Calculated properties

| Compound | Space group | Case | Theory | Remark | Result |
|---|---|---|---|---|---|
| amorphous ternary oxide containing indium and zinc in a mole ratio of 5 to 1 | - | O atom (bonded to 3 In and 1 Zn; 2.93 Å from the defect) at an O vacancy holding two H (charge +2; as one H on metal and a hydroxyl; the missing O was bonded to 2 In and 1 Zn; nearest metals Zn at 1.9 Å, In at 2.3 Å, In at 2.5 Å, Zn at 2.7 Å and In at 3.4 Å) | HSE06 on r2SCAN geometries | such values missed their lab check; a learned potential made the glass | C_Q(¹⁷O) 5.03 MHz |
| Mo(NH<sub>3</sub>)(CO)<sub>4</sub>* dissociation to Mo(NH<sub>2</sub>)(CO)<sub>4</sub>* and H* on the Mo/N termination of β-Mo<sub>2</sub>N(001) | - | - | rev-vdW-DF2 | - | d<sub>TS</sub>(N-H), breaking bond 1.37 Å; transition-state imaginary-mode wavenumber with immobile slab atoms, sign dropped 1241 cm⁻¹; net adsorbate charge at the transition state from Bader analysis -1.70 e; ZPE correction to the forward barrier -0.16 eV |
| [1-210] symmetric tilt grain boundary with (20-25) boundary plane in hcp Hf | - | - | DFT (r2SCAN) | a lower structure may exist | largest cavity radius, center to nearest nucleus 2.46 Å |
| GaF3(01-12) at its fivefold site | - | reaction Ga* + 3 F* + 3 Hacnac(g) → Ga vacancy + Ga(acnac)3(g) + 3 HF(g) (acnac = 4-iminopent-2-en-2-olate) at a top Ga atom (originally bonded to 5 F), 2.01 nm² cell | r2SCAN+rVV10 | this method missed its lab check on which materials etch | total reaction energy per atom removed 3.95 eV |
| rhombohedral lanthanum aluminate | - | lanthanum-site vacancy (V<sub>La</sub>), μ<sub>tot</sub>(q = +2) = 5 μB, μ<sub>tot</sub>(q = +1) = 4 μB | hybrid DFT (HSE06) | - | ε(+2/+1) − E<sub>v</sub> 0.21 eV; E<sub>c</sub> − ε(+2/+1) 5.26 eV |
| MoO<sub>2</sub>Cl<sub>2</sub> on the P-dimer-terminated InP(100)-(2×2) surface with one H on each dimer | - | adsorbed as the whole molecule, 0.72 per square nanometre | r2SCAN+rVV10 | - | shortest Mo_ads–P_surf bond distance 2.57 Å; largest change in Mo-Cl bond length on adsorption 0.217 Å; largest change in Mo-O bond length on adsorption 0.015 Å |
| an Al vacancy near the interface of pseudomorphic Al0.5Ga0.5N on GaN(0001) | - | 1.6 Å into the Al0.5Ga0.5N from interface 1, the Ga face, (0001), of GaN against Al0.5Ga0.5N, at a site bonded to 4 N | TASK | one site in one model; a broken-symmetry spin state; the same calculation in HSE06 missed its lab check | effective U for charge state 0 0.83 eV |
| rutile SnO2 | P42/mnm | interstitial Fe, charge +2, 4 unpaired electrons, no free-carrier scattering, averaged over directions | PBEsol (partly with r2SCAN force constants) + T-matrix and Boltzmann transport | the same calculation in r2SCAN missed its lab check on dopants that give free carriers; the defect's scattering is probably a little low; leaves out scattering by the defect's spin or reorientation | lattice thermal conductivity κ<sub>L</sub> (300 K, 1e17 defects/cm³) 38.3 W m-1 K-1; κ<sub>ph</sub> (T = 300 K, n<sub>def</sub> = 1 × 10¹⁸ cm⁻³) 38.1 W m-1 K-1; phonon contribution to the thermal conductivity at 300 K with 1 × 10¹⁹ defects per cm³ 35.8 W m-1 K-1; κ<sub>ph</sub> (T = 300 K, N<sub>def</sub> = 1 × 10²⁰ cm⁻³) 25.0 W m-1 K-1; lattice thermal conductivity κ<sub>L</sub> (300 K, 1e21 defects/cm³) 11.0 W m-1 K-1 |
| ferroelectric Pca2_1 Hf<sub>0.5</sub>Zr<sub>0.5</sub>O<sub>2</sub>(001) film sandwiched between W(110) electrodes under short-circuit conditions | - | 8-cation-layer film, cation-ordered, strained bcc W electrodes matching the film, abrupt single domain, cubic fluorite taken as zero polarization, P pointing from bottom interface to top, one H added between cation planes 1 and 2 from the bottom, 1 per 79 Å², charge-neutral cell, counting starts at the interface P points away from | r2SCAN+rVV10 | not checked against measurements | out-of-plane polar cation–anion displacement in cation layer 2 0.31 Å; out-of-plane polar cation–anion displacement in cation layer 3 0.32 Å; out-of-plane polar cation–anion displacement in cation layer 4 0.32 Å; out-of-plane polar cation–anion displacement in cation layer 5 0.32 Å; out-of-plane polar cation–anion displacement in cation layer 6 0.33 Å; out-of-plane polar cation–anion displacement in cation layer 7 0.33 Å |
| GaN(0001) with 75 % F coverage relative to top-layer Ga | - | etch step *GaF + *N + HF(g) + H2O(g) → *GaF-F + *N-H + H2O(g), where F is shared with Ga (HF splitting its H-F bond over GaF and N, with H2O as the proton's relay), one N at the site coordinated before the step to Ga at 1.95, 1.97, 1.98 and 1.99 Å, 1.05 nm² simulation cell | r2SCAN+rVV10 | not checked against measurements; other bonds change too; the polar slab has an unscreened field; the product isn't quite the equation's | ΔE from separated reactants to adsorbed products, prior to desorption -2.35 eV |
| gaseous GeEtCl2 | - | name: dichloro(ethyl)germanium | binary-encounter-Bethe (BEB) theory on G0W0 levels//ωB97X-D3(BJ) | not checked against measurements | energy of the electron-impact ionisation cross-section maximum 67 eV |
| (0001) slab in vacuum with 2 cation layers cleaved from bulk wurtzite AlN (space group P6_3mc) | - | 3 each of F⁻ and H⁺ adsorbed on the positive and negative surfaces, respectively, per 2×2 cell of 33 Å² | r2SCAN+rVV10 | not checked against measurements | percent change in the distance between cation planes 1 and 2 with respect to the bulk (counting from the positively polarized surface) -2.1 % |
| unmodified aluminum (111) | - | ordered monolayer of the carboxylic acid C12H24O3 (R-COOH → RCOO* + ½ H2, R = 11-hydroxyundecyl) | optB88-vdW on rev-vdW-DF2 geometries | not checked against measurements; a thicker slab binds a little more weakly; a small difference, which magnifies errors | differential reaction energy per molecule from 3.63 to 4.15 molecules/nm² (negative = favorable) -3.3 eV; differential reaction energy per molecule from 4.15 to 4.84 molecules/nm² (negative = favorable) -3.3 eV |
| α-alumina | - | substitutional scandium impurity at the aluminum site (Sc<sub>Al</sub>), charge -1, spin 1/2, about C1 symmetry, nucleus: O with 4 Al at 1.85 to 1.97 Å, 3.32 Å from the atom with the most spin, mean of 2 alike | PBEsol on HSE06 geometries | - | ¹⁷O A<sub>iso</sub> -37.3 MHz; ¹⁷O anisotropic HFCC A<sub>aniso</sub> (A∥ = A<sub>iso</sub> + 2A_aniso) -0.75 MHz; eQV_zz/h at the ¹⁷O nucleus 2.08 MHz; spin density integrated over the atom's Voronoi cell 0.021 electrons |
| ordered Hf<sub>0.5</sub>Zr<sub>0.5</sub>O<sub>2</sub> | No. 7 | substitutional chromium impurity at the hafnium site (Cr<sub>Hf</sub>), polar orthorhombic phase, Hf and Zr in alternate (001) planes, charge -2, spin 2, about C1 symmetry, nucleus: O with 2 Zr at 1.95 to 2.05 Å and 1 Cr at 2.28 Å, 2.28 Å from the atom with the most spin | DD-PBE0 on HSE06 geometries | - | ¹⁷O A<sub>iso</sub> -10.6 MHz; ¹⁷O anisotropic HFCC A<sub>aniso</sub> (A∥ = A<sub>iso</sub> + 2A_aniso) -1.18 MHz; eQV_zz/h at the ¹⁷O nucleus 1.00 MHz; spin density integrated over the atom's Voronoi cell 0.051 electrons |
| non-crystalline In–Ga–Zn oxide with [In]:[Ga]:[Zn] = 4:1:1 | - | O atom (bonded to 1 In and 3 Zn; 3.14 Å from the defect) at interstitial H (charge +1; as a hydroxyl; nearest metals Zn at 2.5 Å, In at 2.6 Å, In at 2.6 Å, In at 3.3 Å and Zn at 3.4 Å) | DFT (r2SCAN) | not checked against measurements; a learned potential made the glass; without the cell's charged background, about 0.2 eV higher per unit of positive charge; with the core hole its sign may differ | initial-state O 1s core-level shift (CLS) from the mean O binding energy in the defect-free film -0.04 eV; O 1s BE shift (initial state only, same atom, defective minus pristine) 0.06 eV |
| α-cristobalite SiO2(101) with 2.4 OSiMe3 and 2.4 OH per nm² | - | C atom (in C2H2; bonded to H and C, and to C of the surface) of reacted C2H2 (turned into C3H5 (with CH3 from the slab, on Si)), coverage 0.61 per nm² | r2SCAN ΔSCF on r2SCAN+rVV10 geometries | its lab check passed, but had no case like this; one of several forms of this termination; other products may be lower | BE(C 1s) relative to E<sub>vac</sub> of the surface prior to adsorption (single-line experimental calibration) 289.27 eV |
| bare Mo(110) | - | loss peak (mostly the C-H stretch of CH3 bonded to C; the lower in wavenumber of 2 such) in the infrared difference spectrum (after less before, reacting groups only, field normal to the surface, 20 cm-1 line width) of the step Et* → CH2=CH2* + H* (earlier: Et is adsorbed alone), 1.1 nm² cell | r2SCAN+rVV10 | such values missed their lab check in r2SCAN+rVV10; the product may have lower forms | vibrational frequency in the harmonic approximation 2346 cm⁻¹ |
| non-crystalline In–Ga–Zn oxide with [In]:[Ga]:[Zn] = 2:1:1 | - | nearest metal to an H on metal at an O vacancy holding one H (charge +1) | LAK ΔSCF on r2SCAN geometries | not checked against measurements; a learned potential made the glass; without the cell's charged background, about 0.2 eV higher per unit of positive charge | average Ga 2p chemical shift at 8 gallium sites from the mean gallium binding energy in the defect-free film 0.25 eV; min. ΔBE(Ga 2p) (8 Ga sites, vs. mean Ga BE of the defect-free film) -0.11 eV; E<sub>b</sub>(Ga 2p, highest of 8 Ga sites) − E<sub>b</sub>(Ga 2p, defect-free film mean) 0.59 eV |
| Si(100)-(2×1) with the dangling bond of every dimer atom saturated by one F | - | surface Si atom (bonded to F and 2 Si, and to F of the adsorbate; 1.5 Å below the adsorbate-free surface's top heavy atom) beside reacted hexafluorobutadiene (split into C4F5 (on Si) and F (on Si)), adsorption density 0.85 nm⁻² | r2SCAN ΔSCF on r2SCAN+rVV10 geometries | its lab check passed, but had no case like this; other products may be lower | BE(Si 2p3/2) relative to E<sub>vac</sub> of the surface prior to adsorption (single-line experimental calibration) 107.84 eV; Si 2p3/2 relative binding energy (substrate line set to zero) 2.30 eV; initial-state Si 2p3/2 chemical shift referenced to the substrate signal 1.38 eV; final-state (screening) contribution to the Si 2p3/2 binding energy shift from the substrate line 0.92 eV |
| Ni<sub>2</sub>Al<sub>3</sub> | No. 164 | O atoms randomly occupying interstitial sites, 3.0 per 100 lattice sites, begun near sites of Ni, with those atoms pushed between the sites instead | LDA on PBEsol geometries | not fully relaxed | N(E<sub>F</sub>) 0.31 states/(eV atom) |
| the gas-phase protolysis SnH2Cl2 + H2 → SnH3Cl + HCl | - | - | ωB97M-V//ωB97X-D3(BJ) | this method missed its lab check on activation energies | enthalpy barrier at 298 K with respect to the free reactants on the singlet potential energy surface 175.6 kJ mol⁻¹ |
| freestanding ZrO<sub>2</sub> membrane with (111) faces and 5 cation layers, derived from the cubic Fm-3m polymorph | - | under +3% in-plane biaxial strain, no adsorbates, symmetry fixed | r2SCAN+rVV10 | not checked against measurements; keeps its phase only while its symmetry is held | average bond length of 3-fold coordinated surface O 2.26 Å; mean Bader charge of 3-coordinate oxygen at the surface -1.35 e; average bond length of 4-fold coordinated surface O 2.21 Å; mean Bader charge of 4-coordinate oxygen at the surface -1.35 e |
| a Si vacancy near the interface of Al2O3 on 4H-SiC(0001) | - | 0.8 Å into the 4H-SiC from interface 1, the Si face, (0001), of 4H-SiC against Al2O3, at a site bonded to 3 C + 1 O | TASK | one site in one model; a metastable level in HSE06; the defect moves or rebonds away from this site; includes a wider rearrangement of the stack; not converged with the cell's size; the same calculation in HSE06 missed its lab check | (-2/-3) charge transition level above the VBM of 4H-SiC 0.43 eV |